Calculated properties

We ran rev-vdW-DF2//r2SCAN+rVV10 on the reaction HfCp(NMe2)3 → Hf(C5H5)(NMe2)2* + NMe2* (HfCp(NMe2)3 = (cyclopentadienyl)tris(dimethylamido)hafnium) at a full inhibitor layer of thiophene (bound by thiophene → C4H3S* + ½ H2; 4.7 per nm²), less one molecule per cell, on bare Cu(111) (1.48 nm² cell) (remark: not checked against measurements; a surface atom is drawn up, over an unknown barrier; the inhibitors move aside, over an unknown barrier) and found that its E(adsorbed products) − E(separated reactants) is 1.19 eV. When the reaction [C4H9S]* + Hf(NO3)4 → NO3* + [C4H9S]Hf(NO3)3 at a full inhibitor layer of butanethiol (bound by BuSH + OH* → C4H9S* + H2O; 3.3 per nm²), less one molecule per cell, on a-HfO₂ with a surface OH coverage of 6.7 per nm² (1.19 nm² cell) is calculated with r2SCAN+rVV10 (remark: not checked against measurements; one patch of a glass that a learned potential made), the energy of the separated products relative to the separated reactants is 0.86 eV. We ran r2SCAN+rVV10 on the reaction TiI4 → TiI3* + I* at a full inhibitor layer of aniline (bound by aniline → C6H6N* + ½ H2; 4.5 per nm²) on bare TiN(100) (1.78 nm² cell) (remark: not checked against measurements) and found that its E(adsorbed products) − E(separated reactants) is 0.47 eV. We ran HSE06-D3(BJ)//r2SCAN+rVV10 on the reaction O-H* + Ir(MeCp)(chd) → O-Ir(chd)* + MeCpH (Ir(MeCp)(chd) = (1,3-cyclohexadiene)(methylcyclopentadienyl)iridium) on a-SiO₂ with a surface OH coverage of 4.1 per nm² (1.45 nm² cell) (remark: not checked against measurements; one patch of a glass that a learned potential made; the slab has a lower form) and found that its E(adsorbed products) − E(separated reactants) is -0.33 eV, its energy of the separated products relative to the separated reactants is 1.08 eV and its byproduct desorption energy, E_des is 1.42 eV.